Simulation summary

Q: What does r2SCAN give for indium monophosphide [F$\bar{4}$3m, #216] (pure shear stress on the (111) plane in the [$\bar{1}$$\bar{1}$2] direction)?
A: The distance between the In-P neighbours that the load stretches most (at 0% shear strain) is 2.558 Å, the distance between the In-P neighbours that the load stretches most (at 1.4% shear strain) is 2.558 Å, the distance between the In-P neighbours that the load stretches most (at 3.5% shear strain) is 2.558 Å, the distance between the In-P neighbours that the load stretches most (at 7% shear strain) is 2.562 Å, the distance between the In-P neighbours that the load stretches most (at 10.5% shear strain) is 2.568 Å and the distance between the In-P neighbours that the load stretches most (at 14% shear strain) is 2.578 Å.